Computed values

r2SCAN shifted to the HSE06 gap gives Ca<sub>2</sub>Al<sub>2</sub>Sn<sub>2</sub>O<sub>9</sub> (calcium aluminum tin oxide) (space group Pbcn) a lowest photon energy with direct absorption coefficient α<sub>dir</sub> ≥ 1 μm⁻¹ of 5.13 eV, a calculated optical absorption onset relative to E<sub>g</sub> of 0.30 eV, a lowest photon energy with direct absorption coefficient α<sub>dir</sub> ≥ 10 μm⁻¹ of 5.76 eV, an optical absorption coefficient for vertical transitions at a wavelength of 589 nm of 0.00 per μm and an ideal solar cell efficiency for a 0.5 μm thick absorber with direct absorption only of 0.0 %.
r2SCAN+rVV10 shifted to the HSE06 gap predicts that C<sub>4</sub>HCl<sub>2</sub>NO<sub>2</sub> (space group P2<sub>1</sub>/c) has a lowest photon energy with direct absorption coefficient α<sub>dir</sub> ≥ 1 μm⁻¹ of 3.36 eV, a calculated optical absorption onset relative to E<sub>g</sub> of 0.11 eV, a lowest photon energy with direct absorption coefficient α<sub>dir</sub> ≥ 10 μm⁻¹ of 3.44 eV, an optical absorption coefficient for vertical transitions at a wavelength of 589 nm of 0.00 per μm and an ideal solar cell efficiency for a 0.5 μm thick absorber with direct absorption only of 2.0 %.